When the reaction Ru(EtCp)2 → C14H17Ru* + H* (by C-H scission; Ru(EtCp)2 = bis(ethylcyclopentadienyl)ruthenium) at a full inhibitor layer of imidazole (bound by imidazole → C3H3N2* + ½ H2; 4.4 per nm²) on bare Ru(0001) (1.57 nm² cell) is calculated with r2SCAN+rVV10 (remark: the inhibitors move aside, over an unknown barrier), the q$_{B}$(reacting C, TS) from Bader charge analysis is -0.27 e and the q$_{B}$(reacting H, TS) from Bader charge analysis is 0.00 e.
We ran r2SCAN+rVV10 on the reaction 4 PC8H18O3* → P2C16H34O5* + PC8H19O3* + PC8H17O3* + H2O* at a full inhibitor layer of octylphosphonic acid (bound by OctPO3H2 → PC8H18O3* + ½ H2; 5.0 per nm²) on bare TiN(100) (1.78 nm² cell) (remark: this method missed its lab check on layers' densities and losses; a higher saddle may lie on the way; other bonds change too; the saddle may be that of another motion) and found that its E$_{a}$ is 2.08 eV.
We ran r2SCAN+rVV10 on (cyclopentadienyl)tris(dimethylamido)hafnium adsorbed on α-cristobalite SiO2(101) with 4.9 single silanols per nm² (1.63 nm² cell) and found that its Δμ per cell on adsorption (positive for positive end outward) is 0.82 e Å, its zero-point energy correction to the adsorption energy is 0.05 eV and its harmonic adsorption entropy at 250 °C and 1 bar is -227 J/(mol K).
When the reaction O-H* + HfCpCl3 → O-Hf(C5H5)Cl2* + HCl (HfCpCl3 = trichloro(cyclopentadienyl)hafnium) at a full inhibitor layer of acetic acid (bound by AcOH + OH* → C2H3O2* + H2O; 6.7 per nm²), less one molecule per cell, on a-HfO$_{2}$ with an OH site density of 6.7 sites/nm² (A = 1.19 nm² per cell) is calculated with ωB97M-V//r2SCAN+rVV10 (remark: not checked against measurements; a surface atom is drawn up, over an unknown barrier; one patch of a glass that a learned potential made), the reaction energy with the products still adsorbed, referenced to the separated reactants is 0.46 eV and the ΔE, separated reactants → separated products is 0.81 eV.
When the reaction Ru(tmm)(CO)3 → Ru(tmm)(CO)2* + CO* (Ru(tmm)(CO)3 = tricarbonyl(trimethylenemethane)ruthenium) at a full inhibitor layer of aniline (bound by aniline → C6H6N* + ½ H2; 3.9 per nm²) on bare Cu(100) surface (cell footprint 1.01 nm², gas pressure set to 10 Pa) is calculated with transition-state theory on r2SCAN+rVV10 (remark: not checked against measurements; a surface atom is drawn up, over an unknown barrier; from a constrained structure, not a true saddle; the product can fall back, so it assumes a further step that takes 1 s; with estimated vibrations), the lg(r$_{net}$ / s⁻¹) per site, competing pathways excluded, T = 150 °C is -35.9, the lg(r$_{net}$ / s⁻¹) per site, competing pathways excluded, T = 250 °C is -31.6 and the lg(r$_{net}$ / s⁻¹) per site, competing pathways excluded, T = 350 °C is -28.5.
We ran transition-state theory on rev-vdW-DF2//r2SCAN+rVV10 on WF6 adsorbed on a full inhibitor layer of aniline (bound by aniline → C6H6N* + ½ H2; 2.7 per nm²), less one molecule per cell, on bare W(110) (1.48 nm² cell, gas at 10 Pa) (remark: not checked against measurements; with estimated vibrations) and found that its lg θ$_{eq}$ for molecular adsorption at 400 °C, with no reactions considered is 0.0.
When H2 adsorbed on amorphous Si3N4 with 4.3 NH2 and 4.3 NH per nm², carrying the product of RuCpEt(CO)2 → RuC9H10O2* (with new covalent bonds) (A = 1.16 nm² per cell) is calculated with transition-state theory on optB88-vdW//r2SCAN+rVV10 (remark: not checked against measurements; one patch of a glass that a learned potential made; the reference surface relaxed to a lower form; the slab has a lower form), the log10[k$_{des}$,mol (s⁻¹)] at 150 °C is 12.7, the log10[k$_{des}$,mol (s⁻¹)] at 250 °C is 12.7, the log10[k$_{des}$,mol (s⁻¹)] at 350 °C is 12.8 and the log10[k$_{des}$,mol (s⁻¹)] at 450 °C is 12.8.
When the reaction O-H* + Ru(tmm)(CO)3 → O-Ru(CO)3(tmm·H)* (Ru(tmm)(CO)3 = tricarbonyl(trimethylenemethane)ruthenium) at a full inhibitor layer of pyridine (bound by pyridine → pyridine*; 1.9 per nm²), less one molecule per cell, on non-crystalline RuO$_{2}$ skin on Ru(0001) carrying 3.8 OH groups per nm² (native oxide of ruthenium, modelled) (cell footprint 1.57 nm², gas pressure set to 10 Pa) is calculated with transition-state theory on rev-vdW-DF2//r2SCAN+rVV10 (remark: not checked against measurements; from a constrained structure, not a true saddle; its electronic state is in doubt; one patch of a glass that a learned potential made; other bonds change too; the product can fall back, so it assumes a further step that takes 1 s; the true top may be higher; with estimated vibrations), the lg(r$_{net}$ / s⁻¹) per site, competing pathways excluded, T = 150 °C is -3.2, the lg(r$_{net}$ / s⁻¹) per site, competing pathways excluded, T = 250 °C is -5.2 and the lg(r$_{net}$ / s⁻¹) per site, competing pathways excluded, T = 350 °C is -6.6.
We ran transition-state theory on ωB97M-V//r2SCAN+rVV10 on the reaction O-H* + ZnEt2 → O-ZnEt* + C2H6 (ZnEt2 = diethylzinc) at a full inhibitor layer of (dimethylamino)trimethylsilane (bound by SiMe3(NMe2) + H* → SiC3H9* + C2H7N; 2.7 per nm²), less one molecule per cell, on amorphous Al2O3 with 7.2 OH per nm² (1.11 nm² cell, gas at 10 Pa) (remark: not checked against measurements; one patch of a glass that a learned potential made; the slab has a lower form; with estimated vibrations) and found that its lg(r$_{net}$ / s⁻¹) per site, competing pathways excluded, T = 150 °C is 4.4, its lg(r$_{net}$ / s⁻¹) per site, competing pathways excluded, T = 250 °C is 4.3 and its lg(r$_{net}$ / s⁻¹) per site, competing pathways excluded, T = 350 °C is 4.0.
When the reaction Ru(EtCp)(dmpd) → C14H19Ru* + H* (by C-H scission, with the H going to the surface's N; Ru(EtCp)(dmpd) = (2,4-dimethylpentadienyl)(ethylcyclopentadienyl)ruthenium) on bare cubic-phase TaN(100) with a distortion (A = 1.54 nm² per cell) is calculated with r2SCAN+rVV10 (remark: not checked against measurements; a structure isn't fully relaxed; the ideal slab's distortion is peculiar to this cell), the reaction energy to the adsorbed products relative to the separated reactants (annealed surface) is -2.81 eV.
When the reaction Ru(EtCp)2 → C14H17Ru* + H* (by C-H scission; Ru(EtCp)2 = bis(ethylcyclopentadienyl)ruthenium) at a full inhibitor layer of (dimethylamino)trimethylsilane (bound by SiMe3(NMe2) → SiC4H12N* + CH3*; 1.1 per nm²) on bare WC(0001) with an outermost W layer (A = 0.88 nm² per cell) is calculated with r2SCAN+rVV10 (remark: not checked against measurements), the reaction energy with the products still adsorbed, referenced to the separated reactants is -1.22 eV.
When the reaction C4H11OSi* → CH3* + C3H8OSi* at a full inhibitor layer of methoxytrimethylsilane (bound by SiMe3(OMe) → SiC4H11O* + ½ H2; 2.6 per nm²) on bare Mo(110) surface (A = 1.54 nm² per cell) is calculated with transition-state theory on optB88-vdW//r2SCAN+rVV10 (remark: r2SCAN+rVV10 missed its lab check on layers' densities and losses; a higher saddle may lie on the way; other bonds change too; the products may lie far above their lowest places; with estimated vibrations), the log10(k_−1/s⁻¹) for the reverse step at 250 °C is 6.9.
When the reaction Hf(NMe2)4 → C8H23HfN4* + H* (by C-H scission; Hf(NMe2)4 = tetrakis(dimethylamido)hafnium) at a full inhibitor layer of aniline (bound by aniline → C6H6N* + H*; 4.5 per nm²), less one molecule per cell, on clean (001) surface of C54-TiSi$_{2}$ (cell footprint 1.57 nm², gas pressure set to 10 Pa) is calculated with transition-state theory on r2SCAN+rVV10 (remark: not checked against measurements; other bonds change too; the inhibitors move aside, over an unknown barrier; the slab has a lower form; with estimated vibrations), the log10[k(250 °C)/s⁻¹] for the adsorbed precursor state reacting is -10.4.